r²SCAN predicts that SnTaNbO6 [P-31c, trigonal] has a bulk modulus B of 101 GPa.

r²SCAN gives TiNbSi2Sb2 [P4mm, tetragonal] a bulk modulus B of 129 GPa.

r²SCAN+U+rVV10 gives Cs3MnCl5 [I4/mcm, tetragonal] a bulk modulus B of 16 GPa.

r²SCAN predicts that Ba5Sr12Ca [Cmmm, orthorhombic] has a bulk modulus B of 11 GPa.

r²SCAN predicts that YCuSe2 [C2/m, monoclinic] has a bulk modulus B of 56 GPa.

r²SCAN predicts that gadolinium molybdate (Gd2Mo3O12) [C2/c, monoclinic] has a bulk modulus B of 76 GPa.

r²SCAN gives Sr2MnPt2 [Immm] a bulk modulus B of 68 GPa.

r²SCAN predicts that ScRuRhSi [F-43m] has a bulk modulus B of 213 GPa.

r²SCAN gives Cu4MnTe4 [I-42m] a bulk modulus B of 56 GPa.

r²SCAN+rVV10 gives C10H10ClNO3 [P21, monoclinic] a bulk modulus B of 15 GPa.

r²SCAN gives MnPd7 [Fm-3m, cubic] a bulk modulus B of 175 GPa.

r²SCAN gives ScZr2Cu2 [P4/mbm, tetragonal] a bulk modulus B of 109 GPa.

r²SCAN+U predicts that Y2VO5 [C2/c, monoclinic] has a bulk modulus B of 96 GPa.

r²SCAN gives HfZrNiAs [P21/m] a bulk modulus B of 157 GPa.

r²SCAN predicts that VCuAl2 [P4/mmm] has a bulk modulus B of 125 GPa.

r²SCAN predicts that CaInSn2 [P4/mmm, tetragonal] has a bulk modulus B of 47 GPa.